crystal, symmetry, system, functional, remark, isotropic ⁴³Ca hyperfine coupling a [MHz], axial ⁴³Ca hyperfine coupling b (A∥ = a + 2b) [MHz]
wurtzite GaN, P63mc, "Ca on Ga's site next to Zn on Ga's site, charge -1, spin 1/2, about Cs symmetry, nucleus: Ca with 4 N at 2.21 to 2.26 Å, part of the defect, 2.23 Å from the atom with the most spin", DFT-HSE06, the isotropic part lacks core polarization, -18.7, -6.74